AsRhZr (space group F-43m, cubic), neutral native Rh interstitial, 24-atom simulation cell; TASK; net spin moment of the cell 1 μB; largest spin moment on one atom 0.513 μB
Ge7Si (space group Pm), neutral Si vacancy, 32-atom cell; GGA-PBEsol (remark: doubtful); net spin moment of the cell 0.146 μB; largest spin moment on one atom 0.018 μB
ordered In0.75Ga0.25Se0.5S0.5 (space group P3m1, trigonal), substitutional Zn impurity at the In site (site 4 of 6), site fraction 1/18; r²SCAN+D3(BJ) (remark: doubtful: the moment doesn't fit the electron count, so bands are partly filled on this k-mesh); net spin moment of the cell 0.556 μB; largest spin moment on one atom 0.050 μB
BeHg3S4 (space group I-42m, tetragonal), substitutional Ag impurity at the Hg site (site 1 of 2), site fraction 1/24; EV93 (remark: doubtful: the moment doesn't fit the electron count, so bands are partly filled on this k-mesh); net spin moment of the cell 0.894 μB; largest spin moment on one atom 0.148 μB
F6Tl2Zr (space group P-3m1, trigonal), substitutional Cd impurity at the Tl site, site fraction 1/6; LDA; net spin moment of the cell 0.999 μB; largest spin moment on one atom 0.277 μB
ordered In0.75Ga0.25As0.625Sb0.375 (space group Cm, monoclinic), neutral Sb vacancy (site 1 of 3), 32-atom simulation cell; r²SCAN (remark: doubtful: the moment doesn't fit the electron count, so bands are partly filled on this k-mesh); net spin moment of the cell 0.569 μB; largest spin moment on one atom 0.101 μB
LaYCN2O2 (space group P3m1), neutral La vacancy, 28-atom cell; GGA-PBEsol; net spin moment of the cell 3 μB; largest spin moment on one atom 0.492 μB
Ti2GaN (space group P63/mmc), Fe substituting for Ga, 1 in 8; r²SCAN (remark: doubtful); net spin moment of the cell 1.539 μB
BGa2P3 (space group P3m1, trigonal), neutral B vacancy (site 1 of 2), 48-atom simulation cell; r²SCAN (remark: doubtful: the moment doesn't fit the electron count, so bands are partly filled on this k-mesh); net spin moment of the cell 0.556 μB; largest spin moment on one atom 0.068 μB
Np4O3S (space group Pm-3m, cubic), substitutional Ta impurity at the Np site (next to 4 O and 2 S), 6.25% Ta substitution; r²SCAN; net spin moment of the cell 54.55 μB; largest spin moment on one atom 3.891 μB
ordered AlSb0.75P0.25 (space group P-43m, cubic), neutral native Al interstitial, 32-atom simulation cell; GGA-PBEsol (remark: doubtful: the moment doesn't fit the electron count, so bands are partly filled on this k-mesh); net spin moment of the cell 0.507 μB; largest spin moment on one atom 0.006 μB
BS2 (space group P21/c), Ge substituting for B (site 2 of 2), 1 in 8; rVV10 (remark: doubtful); net spin moment of the cell 0.328 μB; largest spin moment on one atom 0.040 μB